Simulation summary

When a freestanding (112)-oriented tetragonal Hf$_{0.5}$Zr$_{0.5}$O$_2$ (P42/nmc) thin film with a thickness of 8 cation layers (indexed on a 3.6 × 3.6 × 5.2 Å cell, Hf and Zr in alternate planes, with 1 × (3 O replaced by 2 N) on each face per 37 Å² cell) is calculated with r2SCAN on r2SCAN+rVV10 geometries (remark: not checked against measurements), the energy of the parent bulk crystal relative to the bulk monoclinic (P21/c) phase is 114.1 meV per cation. When an unsupported 8-cation-layer (100) slab cleaved from ferroelectric o-ZrO$_2$ (Pca21) (polar direction c, at the film's own equilibrium in-plane lattice, areas of the bulk-truncated cell, no surface passivation) is calculated with LDA on r2SCAN+rVV10 geometries (remark: not checked against measurements), the energy of the parent bulk crystal relative to the bulk monoclinic (P21/c) phase is 40.1 meV per cation. When an unsupported 5-cation-layer (111) slab cleaved from ferroelectric o-HfO$_2$ (Pca21) (top and bottom surfaces each losing 1 O per 45 Å² cell and gaining 2 Cl per O lost, polar direction c) is calculated with LDA on r2SCAN+rVV10 geometries (remark: not checked against measurements), the energy of the parent bulk crystal relative to the bulk monoclinic (P21/c) phase is 48.6 meV per cation and the difference in vacuum energy level, positively poled face minus negatively poled face is -1.83 eV.